Calculated properties

When gaseous MoF2Cl3 (name: trichlorodifluoromolybdenum) is calculated with ωB97X-D3(BJ), the Mo partial atomic charge (Hirshfeld) is 0.84 e, the charge on each fluorine atom by Hirshfeld partitioning is -0.17 e, the least positive chlorine partial atomic charge (Hirshfeld) is -0.20 e, the Hirshfeld charge of the most positive chlorine atom is -0.10 e, the Hirshfeld ρ_s(Mo) is 0.75 and the Hirshfeld atomic spin population of each F is 0.00.
We ran r²SCAN-D4//ωB97X-D3(BJ) on the reaction GaCl(AsH3)(g) + e⁻ → Ga(AsH3)⁺(g) + Cl(g) + 2e⁻ (remark: not checked against measurements) and found that its reaction threshold energy from thermochemistry at 0 K is 10.24 eV.